gaseous GaHMeCl, name: chlorohydrido(methyl)gallium by PBE0-D3(BJ)//ωB97X-D3(BJ) (remark: not checked against measurements) → adiabatic ionisation energy 9.68 eV, electron affinity E(optimized neutral) − E(optimized anion) 0.57 eV, vertical detachment energy (VDE) of the anion 1.57 eV
loss of one H atom from adsorbed CH3CHCH2 to the Mo(110) surface, leaving CH3CCH2* and H* by RPBE//rev-vdW-DF2 → Ea from the adsorbed reactant 0.53 eV, transition-state level on the energy profile, with the gas-phase reactant as zero -0.19 eV
amorphous Al2O3 with 7.2 F per nm², surface Al atom (bonded to 3 O, and to F of the adsorbate; 2.8 Å below the adsorbate-free surface's top heavy atom) beside reacted XeF2 (split into Xe (with no bond to the surface) and 2 × F (on Al)), coverage 0.90 per nm² by PBEsol ΔSCF on r²SCAN+rVV10 geometries (remark: its lab check passed, but had no case like this; one small patch, and a learned potential made the glass; the surface is metastable, as it has a lower form; other products may be lower) → EB(Al 2p3/2) − EB(substrate Al 2p3/2) 0.98 eV
asymmetric 46.4° grain boundary (12 -11 5)/(16 -3 -5) (Σ29) in CsCl-type NiAl by r2SCAN → circumradius of the largest empty Delaunay sphere through the nuclei 2.05 Å
the reaction Ru(C2H5)Cl(CO)3* → RuCl(CO)3* + C2H5* on Ru(0001) by r²SCAN+rVV10//rev-vdW-DF2 (remark: this method puts whole depositions too far uphill; a ligand is bound by another atom than usual) → ΔE_rxn (species adsorbed separately) -0.84 eV
substitutional V on the Mo site in freestanding monolayer 2H-MoS2 by HSE06 (remark: a hybrid suits the metal reservoir poorly; a lower bound, as the guest's own compounds aren't counted; not checked against measurements) → ΔEf, neutral charge state, Mo-rich, V supplied by bcc V 0.28 eV, ΔEf, neutral charge state, S-rich, V supplied by bcc V -2.64 eV
polar orthorhombic (Pca21) HfO2 with Mn on 9.38% of the cation sites and compensating vacancies on 4.69% of the O sites, stress-free, one quasi-random Hf29Mn3O61 cell by HSE06 (remark: not checked against measurements; the polar phase is strongly distorted) → average high-frequency dielectric constant ε∞ 4.32
low-density a-InGaZnO4 (ρ = 4.75 g/cm³), In atom (neighbours O at 2.09, 2.10, 2.15, 2.19 and 2.23 Å; nearest metal Ga at 2.99 Å; 4.68 Å from the defect) at an O vacancy holding one H (charge 0; as H on metal; the missing O was bonded to 1 In, 1 Ga and 1 Zn; nearest metals Zn at 1.7 Å, Ga at 1.9 Å, In at 2.8 Å, Ga at 3.2 Å and Zn at 3.7 Å) by r2SCAN (remark: a learned potential made the glass; it may ionize in a larger cell; this form is never the stable one in HSE06) → s contribution to the local spin moment in the PAW sphere 0.008 electrons, l = 1 projected spin population in the atom's PAW augmentation sphere 0.000 electrons, l = 2 spin population in the atom's PAW augmentation sphere 0.000 electrons
interstitial H in amorphous In-Ga-Zn oxide (In:Ga:Zn = 2:3:1), 174-atom sample no. 6 by HSE06 (remark: a learned potential made the glass; not checked against measurements; the RPA puts such levels lower in energy) → conduction band minimum minus the (+1/-1) transition level from the lowest formation energy over sites in each charge state (only the hydride included for -1) -0.68 eV, E_CBM − ε(+1/-1), each charge state in its own ground-state site -0.21 eV
gaseous BO, name: boron monoxide by CCSD(T)//ωB97X-D3(BJ) → electron affinity E(optimized neutral) − E(optimized anion) 2.53 eV
freestanding (-101)-oriented monoclinic ZrO2 (P21/c) thin film with a thickness of 8 cation layers, with 1 × (O added as a peroxide) on each face per 35 Å² cell by one-shot HSE06 on r²SCAN+rVV10 orbitals and geometries (remark: this method missed its lab check; the k-mesh can miss a band edge) → depth of the bulk valence band maximum below the higher of the two surface vacuum levels 8.93 eV, ionization energy (IE) from the bulk VBM to the lower of the two faces' vacuum levels 7.80 eV
otherwise H-covered Si(001)-2×1, band of the bend of SiH bonded to Cl and two Si (mixed with the wag of SiH2 bonded to two Si; the lower in wavenumber of 2 such; one mode per cell) at the reacting site before the step Cl* + H* → HCl(g) (with one atom from each of two neighbouring top atoms that aren't dimerised (SiH-Cl and SiH-H); each site atom also has an outer H), 2.4 nm² cell by rev-vdW-DF2 → harmonic vibrational frequency 619 1/cm